{"formula": "aqueous [Mg(HO2)(OH)(H2O)4]", "case": "octahedral, singlet, ligand bound by 1 O, protonated at O; ligand, in any protonation state: peroxide", "xc": "B3LYP-D4/C-PCM with 12 explicit outer waters", "mean bond length from Mg to the ligand's O [Å]": 2.084, "mean bond length from Mg to hydroxide [Å]": 2.035, "mean bond length from Mg to water [Å]": 2.131, "number of hydrogen bonds donated to the outer waters": 7, "number of hydrogen bonds accepted from the outer waters": 5}
{"formula": "[Mg(HO2)(H2O)5]⁺ cation in water", "case": "octahedral, singlet, ligand bound by 1 O, protonated at O; ligand, in any protonation state: peroxide", "xc": "B3LYP-D4/C-PCM with 12 explicit outer waters", "mean bond length from Mg to the ligand's O [Å]": 2.106, "mean bond length from Mg to water [Å]": 2.104, "number of hydrogen bonds donated to the outer waters": 10, "number of hydrogen bonds accepted from the outer waters": 4}